DFT results

bare Ru(0001) against SiOCH (modelled by methylated amorphous SiO2 with 2.8 Si-CH3 and 1.4 OH per nm²), initial uptake of bis(ethylcyclopentadienyl)ruthenium after the inhibitor 3-hexyne (100 Pa; a layer with a one-molecule gap in each cell wherever it stays), precursor at 10 Pa; transition-state theory on optB88-vdW//r2SCAN+rVV10 (no better than guessing on published processes) (remark: r2SCAN+rVV10 missed its lab check on sticking probabilities; first steps on ideal surfaces, not a film's selectivity; one patch of a glass that a learned potential made; the limits are for a further step that takes 1 s or no time; the slab may have a lower form; this approach missed its lab check on selectivity; uptake on Ru(0001) is rough; uptake on SiOCH may be too high); lower limit of log10 of the uptake rate on Ru(0001) over that on SiOCH (150 °C) 8.9; upper limit of log10 of the uptake rate on Ru(0001) over that on SiOCH (150 °C) 12.6